First-principles data

gallia [P$\bar{3}$m1, No. 164] by mBJ => calculated band gap E$_g$ 4.53 eV; vs measured: Ga2O3 (phase not stated): band gap 4.6 eV (probably optical gap)
cubic lithium sulphide, biaxially strained by +2% in the (001) plane, cell otherwise fixed by GW (G0W0@PBE) => calculated band gap E$_g$ 4.93 eV
GeSi7C8 [R3m] by PET-OMAD-S (machine-learned potential) => bulk modulus K 209 GPa
NiPtSi$_2$ [Pmc2$_1$, No. 26], ε$_{biax}$ = -0.75% in the (001) plane by DFT-PBE => lattice constant a 3.449 Å, lattice constant b 5.817 Å, lattice parameter c 5.443 Å, density ρ 9.427 g/cm^3, ⟨d$_{NN}$⟩ 2.330 Å, shortest bond length from Si to its first coordination sphere 2.308 Å
Ga$_4$As$_3$Sb [R3m, No. 160], ε$_{biax}$ = -1.6% in the (0001) plane by PET-OMAD-S (machine-learned potential) => volume per atom 23.5 A^3/atom
Co$_2$Fe$_2$N [P4/mmm, No. 123], P = 7.5 GPa by vdW-DF-C09 => net spin moment 1.50 μ_B/atom
Sc$_3$Li$_2$NaN$_3$Cl$_3$ [Cm, No. 8], ε$_{biax}$ = +1.2% in the (010) plane by DFT-PBEsol (remark: doubtful) => electron effective mass 0.90 m_0
Ru$_3$Mo$_3$P$_2$ [Pm, No. 6], P = 6 GPa by DFT-PBEsol => density of electronic states g(E) within roughly 0.2 eV on either side of the Fermi level 0.743 states/eV per atom
Al1 As4 Ga1 In2 [P-42m] by AM05 => modulus of rigidity (Hill average) 33.39 GPa, Young's modulus (Voigt–Reuss–Hill average) 84.64 GPa, C$_{11}$ 91.17 GPa, C$_{12}$ 45.13 GPa, C$_{13}$ 45.47 GPa
BAl$_3$N$_2$P$_2$ [Pm, No. 6] by DFT-PBE (remark: without LO-TO splitting) => top zone-centre optical mode 813 cm-1
lead indium niobate [P4/mmm, No. 123] by DFT-PBE (remark: doubtful: it includes the strain energy of another functional's geometry) => E$_f$ -1.70 eV per atom
wurtzite GaN [P63mc], on the lattice of AlN by HSE06@PBE => calculated direct band gap 3.745 eV; vs measured: unstrained GaN (wurtzite, P63mc): band gap 3.4 eV (at Γ)
Janus SnSSe [P3m1, No. 156], P3m1 chemical order, 50% hetero-pairs by r2SCAN+D3(BJ) => energy measured from that of the P3m1 ordering with an unlike-pair fraction of 20% 2.294 meV per atom
V$_2$MnAuO$_7$ [C2, No. 5] by DFT-PBE => ⟨d$_{NN}$⟩ (Mn site, 6-fold coordination) 2.050 Å
Ga$_2$Al$_3$YN$_6$ [P3m1, No. 156] by DFT-PBEsol (remark: without LO-TO splitting) => top zone-centre optical mode 740 cm-1
PbI2, sheet by TPSS => electron affinity χ 3.87 eV